Computed values

## trigonal Ti₃TeI₄Br₃ in P3m1, #156
r2SCAN+U+rVV10 results
n(Ti 3d) per atom summed over filled states: 2.5
occupied Ti 3d band center relative to the valence band maximum: -1.80 eV
n(Te 5s) per atom summed over filled states: 1.8
occupied Te 5s band center relative to the valence band maximum: -10.00 eV
n(Te 5p) per atom summed over filled states: 4.5
occupied Te 5p band center relative to the valence band maximum: -1.37 eV

## RbCuCdSe2 in Cmme
r2SCAN+rVV10 results
n(Se 4p) per atom summed over filled states: 5.1
occupied Se 4p band center relative to the valence band maximum: -2.30 eV

## tetragonal CrMnCuAu in I4̄m2, #119
r²SCAN results
n(Au 5d) per atom summed over filled states: 9.6
barycentre of the filled part of the Au 5d band referenced to the Fermi energy: -5.51 eV

## WSCl4 in P-1
r2SCAN+U+rVV10 results
n(W 5d) per atom summed over filled states: 4.3
n(S 3p) per atom summed over filled states: 4.1
occupied S 3p band center relative to the valence band maximum: -1.70 eV
n(Cl 3p) per atom summed over filled states: 5.3
occupied Cl 3p band center relative to the valence band maximum: -1.98 eV

## SrBiO2(NO3) in Cm
r²SCAN results
n(O 2p) per atom summed over filled states: 4.7
occupied O 2p band center relative to the valence band maximum: -3.29 eV

## tetragonal LiTlCaF₆ in P4₂nm, #102
r²SCAN results
n(Tl 6s) per atom summed over filled states: 0.6
occupied Tl 6s band center relative to the valence band maximum: -4.25 eV
n(Tl 6p) per atom summed over filled states: 0.5
occupied Tl 6p band center relative to the valence band maximum: -2.14 eV
n(F 2p) per atom summed over filled states: 5.7
occupied F 2p band center relative to the valence band maximum: -1.14 eV

## orthorhombic La₃ZnSi₂ in Pnma, #62
r²SCAN results
n(Si 3p) per atom summed over filled states: 3.2
barycentre of the filled part of the Si 3p band referenced to the Fermi energy: -1.86 eV

## KNaAs2O6 in C2/c
r²SCAN results
n(K 3p) per atom summed over filled states: 6.0
occupied K 3p band center relative to the valence band maximum: -10.55 eV
n(As 4s) per atom summed over filled states: 0.5
occupied As 4s band center relative to the valence band maximum: -8.29 eV
n(As 4p) per atom summed over filled states: 1.3
occupied As 4p band center relative to the valence band maximum: -4.44 eV

## LaYCo in Cm
r²SCAN results
n(La 5d) per atom summed over filled states: 2.5
barycentre of the filled part of the La 5d band referenced to the Fermi energy: -1.60 eV
n(La 4f) per atom summed over filled states: 0.2
barycentre of the filled part of the La 4f band referenced to the Fermi energy: -1.22 eV
n(Y 4d) per atom summed over filled states: 2.0
barycentre of the filled part of the Y 4d band referenced to the Fermi energy: -1.41 eV

## orthorhombic NbPdSi in Pnma, #62
r²SCAN results
n(Nb 4d) per atom summed over filled states: 4.3
barycentre of the filled part of the Nb 4d band referenced to the Fermi energy: -2.55 eV
n(Pd 4d) per atom summed over filled states: 9.2
barycentre of the filled part of the Pd 4d band referenced to the Fermi energy: -4.44 eV
n(Si 3p) per atom summed over filled states: 2.9
barycentre of the filled part of the Si 3p band referenced to the Fermi energy: -4.06 eV

## triclinic C₂₂H₃₀N₁₂NiO₈ in P1̄, #2
r2SCAN+rVV10 results
n(N 2p) per atom summed over filled states: 3.1
occupied N 2p band center relative to the valence band maximum: -4.99 eV
n(H 1s) per atom summed over filled states: 0.6
occupied H 1s band center relative to the valence band maximum: -6.65 eV

## rhombohedral K₃Co₂Br₈ in R3̄m, #166
r2SCAN+U+rVV10 results
n(K 3p) per atom summed over filled states: 6.0
barycentre of the filled part of the K 3p band referenced to the Fermi energy: -12.45 eV
n(Co 3d) per atom summed over filled states: 7.3
barycentre of the filled part of the Co 3d band referenced to the Fermi energy: -3.21 eV
n(Br 4p) per atom summed over filled states: 5.6
barycentre of the filled part of the Br 4p band referenced to the Fermi energy: -1.54 eV